Within r²SCAN, a substitutional gallium impurity at the vanadium site in V₂AlC [P6₃/mmc, #194] is found to have a Ga magnetic moment of 0 Bohr magnetons, a defect relaxation volume of 2.9 Å3, a shortest Ga-C interatomic distance of 2.16 Å and a shortest Ga-Al interatomic distance of 2.68 Å.